According to r2SCAN, an O atom (bonded to 2 In and 1 Ga; 2.78 Å from the defect) at an O vacancy holding one H (charge -1; as H on metal; the missing O was bonded to 2 In and 1 Ga; nearest metals Ga at 1.7 Å, In at 2.3 Å, In at 2.4 Å, Ga at 3.1 Å and In at 3.2 Å) in amorphous In-Ga mixed oxide with a molar In-to-Ga ratio of 1:1 (remark: not checked against measurements; a learned potential made the glass; metals trap two of the electrons, and in HSE06 such forms are almost never as stable as charge +1; without the cell's charged background, about 0.2 eV higher per unit of positive charge; with the core hole its sign may differ) has an initial-state O 1s binding-energy shift (relative to its element's mean in the defect-free film) of -0.13 eV and an initial-state O 1s binding-energy shift (relative to the same atom without the defect) of 0.16 eV. According to r2SCAN, a vacant O site with N introduced at the defect near the boundary between HfO₂ and (001)-oriented Si (0.3 Å into the amorphous HfO2 from interface 1, the upper (001) face of Si against HfO2) (remark: one site in one model; the defect moves or rebonds away from this site; a nearby site is lower; includes a wider rearrangement of the stack; not checked against measurements) has a binding energy (positive if bound) relative to a free N atom (Fermi level at the VBM of Si) of 7.36 eV. According to LAK + Boltzmann transport with a constant relaxation time, SrNi₂Sb₂ [I4/mmm] (geometry optimized at the r²SCAN level) (remark: the same calculation in r2SCAN missed its lab check on Hall coefficients for a constant mean free path) has an ordinary weak-field Hall coefficient at 295 K (negative if electron-like) (field along a) of 2.61 ×10⁻¹⁰ m³/C, an ordinary weak-field Hall coefficient at 295 K (negative if electron-like) (field along c) of -0.492 ×10⁻¹⁰ m³/C and an ordinary weak-field Hall coefficient at 295 K (negative if electron-like) (averaged over directions) of 1.58 ×10⁻¹⁰ m³/C. At the r2SCAN level, interstitial H in amorphous Ga-Zn oxide (Ga:Zn = 1:1) (charge +1, as a hydroxyl whose O is bonded to Ga at 1.83 Å, Zn at 2.00 Å, with the next O 1.46 Å from H) (remark: a learned potential made the glass; this method's wavenumbers just missed their lab check) shows a harmonic O-H stretch wavenumber of 2378 cm-1, a O-H bond length of 1.035 Å and a Bader charge of H of 0.62 e. At the scalar-relativistic PBE0 level, an isolated pair of neutral Cl and Ar atoms (lowest electronic state found, relative to the separate atoms) (remark: not checked against measurements) shows an interaction energy (2.8 Å apart) of 0.045 eV and an interaction energy (3 Å apart) of 0.007 eV. At the optB88-vdW//rev-vdW-DF2 level, an AlH(CH₃)₂F adsorbate on Al-terminated RuAl(100) bearing 13.0 F atoms nm⁻² (1.07 nm² surface supercell) (remark: the same calculation in rev-vdW-DF2 missed its lab check on clean surfaces; the surface itself rearranges; the layer rearranges into a higher form than its reference, and a lower one may exist) shows a formation energy (against Al(s), CH4(g), HF(g) and H2(g)) of -0.90 eV. At the r2SCAN with HSE06 band edges level, Ta incorporated on the Zr sublattice (TaZr) in HfZrO₄ (hafnium zirconate) [P1̄] (ordered alloy) (remark: this method missed its lab check on levels) shows a zero phonon line (hole capture at charge 0) of 4.52 eV, a relaxation energy (hole capture at charge 0) of 0.80 eV, a mean phonon energy (hole capture at charge 0) of 78 meV, a lower bound on the Huang Rhys factor (hole capture at charge 0) of 10.2, a classical barrier to nonradiative capture (hole capture at charge 0) of 4.36 eV and an emission width at 300 K (hole capture at charge 0) of 0.62 eV. According to HSE06+D3(BJ)//r2SCAN+rVV10, Cu2 adsorbed on single-layer 1T-SnS₂ (lowest-energy structure found, unreacted with the surface) (remark: the same calculation in r2SCAN+rVV10 missed its lab check; a much lower form may have been missed; the flat form isn't level) has a binding energy per atom against isolated adatoms (positive if bound) of -0.11 eV, an energy to detach one atom as an isolated adatom of -0.21 eV and a binding energy per atom against free atoms (positive if bound) of 2.56 eV. According to transition-state theory on optB88-vdW//r2SCAN+rVV10, the reaction Ru(chd)(CO)3 → Ru(chd)(CO)3* (between the inhibitors; Ru(chd)(CO)3 = tricarbonyl(1,3-cyclohexadiene)ruthenium) at a full inhibitor layer of (dimethylamino)trimethylsilane (bound by SiMe3(NMe2) → SiC5H14N* + ½ H2; 1.9 per nm²) on clean Ru(0001) surface (at a gas pressure of 10 Pa, in a 1.57 nm² simulation cell) (remark: not checked against measurements; from a constrained structure, not a true saddle; the inhibitors move aside, over an unknown barrier; the top may be a constrained point on the way into the layer; with estimated vibrations) has a log10 of the net rate per site in s⁻¹, ignoring competing reactions (150 °C) of 3.4, a log10 of the net rate per site in s⁻¹, ignoring competing reactions (250 °C) of 2.4 and a log10 of the net rate per site in s⁻¹, ignoring competing reactions (350 °C) of 1.7. According to CCSD(T) with measured sublimation enthalpies and rev-vdW-DF2's formation energy of the solid, the reaction NbI5(g) + 2 SiHCl3(g) + 9/2 H2(g) → NbSi2(s) + 6 HCl(g) + 5 HI(g) has a reaction enthalpy at 298 K of 5.04 eV. At the ωB97M-V//ωB97X-D3(BJ) level, dissociative electron capture by gaseous SiHClI₂ to give SiHI₂⁻ and atomic chlorine (remark: not checked against measurements) shows a thermochemical threshold energy at 0 K of 1.65 eV. At the r2SCAN+rVV10 level, Gd-doped wurtzite AlN with Gd on 33.3% of cation sites ((0001) layer biaxially strained by +3%, one Al₃₂Gd₁₆N₄₈ quasirandom cell, no configurational averaging) shows a mean Born effective charge of Al (perpendicular to c) of 2.66 e, a mean Born effective charge of Al (along c) of 2.77 e, a mean Born effective charge of Gd (perpendicular to c) of 3.16 e, a mean Born effective charge of Gd (along c) of 3.49 e, a mean Born effective charge of N (perpendicular to c) of -2.83 e and a mean Born effective charge of N (along c) of -3.01 e. According to r2SCAN on r2SCAN+rVV10 geometries, one CH4 molecule in BPSG with an atomic ratio B:P:Si = 3:2:14 (modeled as Si₂₈B₆P₄O₇₅) (lowest-energy interstitial site of one cell, centre 2.97 Å from the nearest pristine host atom, shortest contact with the host H···O 2.52 Å) (remark: not checked against measurements; the glass is a bond-switching model) has a solution energy (from the free gas, negative if bound) of 0.00 eV. According to B2GP-PLYP-D3(BJ)//ωB97X-D3(BJ), gaseous AlH2(NHMe) (name: dihydrido(methylamido)aluminium) has a vertical ionization energy of 9.14 eV. According to PBEsol on r2SCAN geometries, H on O's site (1.8 Å into the monoclinic HfO2(010) from the electrode's outer plane; nearest its centre are H at 0.0 Å, Ti at 1.9 Å and Hf at 1.9 Å) in a stack of TiN(001)/HfO₂(010)/TiN(001) heterostructure with HfO₂ in the monoclinic phase (remark: atoms' shifts narrowly missed their lab check; one small model of the interface; the stack has a lower, rebuilt form) has an initial-state N 1s binding-energy shift caused by the defect (mean over 2 atoms 2.6 Å from the defect's centre, the lower in value of 2 sorts there) of 0.02 eV, an initial-state N 1s binding-energy shift caused by the defect (one atom 2.6 Å from the defect's centre, the higher in value of 2 sorts there) of 0.16 eV, an initial-state O 1s binding-energy shift caused by the defect (one atom 2.8 Å from the defect's centre) of 0.26 eV, an initial-state Hf 4f binding-energy shift caused by the defect (one atom 2.9 Å from the defect's centre) of -0.14 eV, an initial-state N 1s binding-energy shift caused by the defect (one atom 3.0 Å from the defect's centre) of 0.09 eV and an initial-state O 1s binding-energy shift caused by the defect (one atom 3.1 Å from the defect's centre) of 0.19 eV. At the r2SCAN+rVV10 level, the etch reaction AlF3(s) + en(g) → AlF3(en)(g) (en = ethylenediamine) of bulk solid AlF₃ [R-3c] shows an overall reaction energy per atom removed of 1.24 eV.